Q: What does PET-OMat-S (machine-learned potential) give for VPt7 in I4/mmm, #139?
A: The incompressibility is 238 GPa.

Q: What does PET-MAD-S 1.6 (machine-learned potential) give for Hf6Zr2C4N in C2/m, #12?
A: The incompressibility is 143 GPa.

Q: What does PET-OMat-S (machine-learned potential) give for Ta3WCo6 in P1, #1?
A: The incompressibility is 230 GPa.

Task: estimate the PBEsol result for Y2C3N6 in C2/m.
Answer: incompressibility 109 GPa

Task: estimate the EAM (force field) result for Fe6Co in R-3, #148.
Answer: incompressibility 176 GPa

Q: What does PBEsol give for Ga13C2 in R-3m, #166?
A: The incompressibility is 73 GPa.

Task: estimate the r2SCAN result for PtCo3Ni in Cm.
Answer: incompressibility 221 GPa

Q: What does SevenNet-0 (machine-learned potential) give for Hf2Nb2Ti3C7 in R-3m, #166?
A: The incompressibility is 267 GPa.